Calculated properties

ordered Mg0.8Zn0.2Se in R3m, no. 160, holes in the valence band | r2SCAN with spin–orbit coupling | highest power factor over relaxation time (600 K): 9.4 ×10¹⁰ W/(m K² s)
CdIn4As4Se in R3m, no. 160, holes in the valence band | r2SCAN with spin–orbit coupling (remark: The undoped crystal's own electrons and holes change the coefficient by 10 μV/K or more up to 10¹⁸ per cm³ at 300 K, up to 10¹⁹ at 600 K and up to 10²⁰ at 900 K, and the second set's often at heavier doping and lower temperature too. Those values, of which some even have their sign reversed, hang on the gap, and on giving electrons and holes the same relaxation time. r2SCAN usually makes a gap too narrow. HSE06 gives these bands a gap of 0.35 eV) | highest power factor over relaxation time (900 K): 28 ×10¹⁰ W/(m K² s)
ordered Mg0.2Zn0.8Se in P3m1, no. 156, holes in the valence band | r2SCAN with spin–orbit coupling | highest power factor over relaxation time (300 K): 3.5 ×10¹⁰ W/(m K² s) | highest power factor over relaxation time (600 K): 11 ×10¹⁰ W/(m K² s) | highest power factor over relaxation time (900 K): 24 ×10¹⁰ W/(m K² s)
NaZn(SO4)F in C2/c, holes | HSE06 with spin–orbit coupling | highest power factor over relaxation time (300 K): 13 ×10¹⁰ W/(m K² s) | highest power factor over relaxation time (600 K): 20 ×10¹⁰ W/(m K² s) | highest power factor over relaxation time (900 K): 21 ×10¹⁰ W/(m K² s)
α-KNO3, holes in the valence band | HSE06 with spin–orbit coupling (remark: The holes are so heavy that they may hop rather than move in bands, which the calculation assumes) | highest power factor over relaxation time (600 K): 17 ×10¹⁰ W/(m K² s)
SrBr2 in Pnma, no. 62, holes in the valence band | r2SCAN with spin–orbit coupling | highest power factor over relaxation time (600 K): 19 ×10¹⁰ W/(m K² s) | highest power factor over relaxation time (900 K): 21 ×10¹⁰ W/(m K² s)
Sb2Se2S in R-3m, holes | r2SCAN with spin–orbit coupling (remark: The undoped crystal's own electrons and holes change the coefficient by 10 μV/K or more up to 10¹⁸ per cm³ at 300 K, up to 10¹⁹ at 600 K and up to 10²⁰ at 900 K, and the second set's often at heavier doping and lower temperature too. Those values hang on the gap, and on giving electrons and holes the same relaxation time. r2SCAN usually makes a gap too narrow. HSE06 gives these bands a gap of 0.18 eV) | highest power factor over relaxation time (900 K): 90 ×10¹⁰ W/(m K² s)
Cu2SnO3 in Imm2, electrons | HSE06 with spin–orbit coupling | highest power factor over relaxation time (300 K): 1.6 ×10¹⁰ W/(m K² s) | highest power factor over relaxation time (600 K): 5.1 ×10¹⁰ W/(m K² s) | highest power factor over relaxation time (900 K): 9.8 ×10¹⁰ W/(m K² s)